Simulation summary

Crystal	Symmetry	System	Functional	Remark	Formation energy E_f [eV]
Hg2Zn2S3Se	P3m1, No. 156	neutral selenium-on-mercury antisite defect (next to 3 S and 1 Se), 32-atom cell, from the pure elements	SevenNet-0 (machine-learned potential)	-	1.28
Ga10AlInP10As2	P1, No. 1	neutral phosphorus vacancy (site 6 of 10), 24-atom cell, from the pure elements	PBE	doubtful: it includes the strain energy of another functional's geometry	1.58
WTiIr2O8	Immm	neutral O vacancy (next to 1 Ir, 1 Ti and 1 W), 24-atom cell, from the pure elements	PBEsol	-	3.83
ordered ZnTe0.25Se0.75	P-43m, No. 215	neutral selenium vacancy, 32-atom cell, from the pure elements	PBE	-	3.09
ZnV2O6	C2	neutral Zn-on-V antisite, 36-atom cell, from the pure elements	PBE	-	9.44
Sn2GeSiO8	Cmm2, No. 35	neutral tin vacancy (site 1 of 2), 24-atom cell, from the pure elements	TPSS	doubtful: it includes the strain energy of another functional's geometry	10.31
InGa2As3	Cm, No. 8	neutral gallium-on-indium antisite defect, under +0.8% of biaxial strain in the (10-10) plane ({211} on the underlying cubic axes), 24-atom cell, from the pure elements	MACE-MPA-0 (machine-learned potential)	-	-0.33
CoNiCu	P3m1, No. 156	neutral nickel vacancy, 27-atom cell, from the pure elements	PBE	-	1.59
La3YO6	P3m1, No. 156	neutral oxygen vacancy (site 4 of 6), 30-atom cell, from the pure elements	MACE-MPA-0 (machine-learned potential)	-	5.85
ordered Ge1.5Si1.5C	P3m1, No. 156	neutral silicon vacancy (site 1 of 3), 32-atom cell, from the pure elements	PET-OMat-S (machine-learned potential)	-	2.22
Pt2SSe2Te	P3m1, No. 156	neutral sulfur-on-selenium antisite defect (site 1 of 2), 24-atom cell, from the pure elements	PET-OMAD-S (machine-learned potential)	doubtful: it includes the strain energy of another functional's geometry	0.08
Al3PAsSb	Cm, No. 8	neutral aluminum vacancy (next to 1 As, 1 P and 2 Sb), 54-atom cell, from the pure elements	r2SCAN+D3(BJ)	doubtful: it includes the strain energy of another functional's geometry	3.27
MgZn2O3	Cmc2_1, No. 36	neutral zinc-on-magnesium antisite defect, 24-atom cell, from the pure elements	PBE	-	2.44
Pb4SnS2Te3	C2/m	neutral S-on-Te antisite (site 1 of 2), 30-atom cell, from the pure elements	PBEsol	-	-0.24
YSc2InN4	I-4m2, No. 119	neutral indium vacancy, under -0.75% of biaxial strain in the (001) plane, 40-atom cell, from the pure elements	r2SCAN	-	4.79
MoNiP2	P-3m1	neutral Ni-on-Mo antisite, under +0.8% of biaxial strain in the (0001) plane (on the ordered crystal's own axes), 36-atom cell, from the pure elements	PBEsol	-	1.22
ScAlO3	R3c, No. 161	neutral oxygen vacancy, 40-atom cell, from the pure elements	PBEsol	-	6.66
HgS	P63mc	neutral Hg vacancy (site 3 of 3), 36-atom cell, S-rich	revPBE	doubtful: it includes the strain energy of another functional's geometry	2.01
Si3Ge2Sn	P3m1, No. 156	neutral tin self-interstitial, under +1% of biaxial strain in the (0001) plane (on the ordered crystal's own axes), 24-atom cell, from the pure elements	PBEsol	-	2.93
Li2ZrTeO6	R3	neutral Te vacancy, 40-atom cell, from the pure elements	PBE	-	13.10
WTaS2Se2	P-6m2, No. 187	neutral selenium-on-sulfur antisite defect, 24-atom cell, from the pure elements	PBE+D3(BJ)	-	0.45
NiSe	R3m, No. 160	neutral selenium vacancy, 30-atom cell, Se-rich	PBEsol	-	2.19
NaAgSe	P4/nmm, No. 129	neutral sodium vacancy, 24-atom cell, from the pure elements	LDA	-	2.17
ordered Ga0.625Al0.375As	P3m1, No. 156	neutral gallium vacancy (site 4 of 5), 48-atom cell, from the pure elements	SevenNet-l3i5 (machine-learned potential)	-	2.27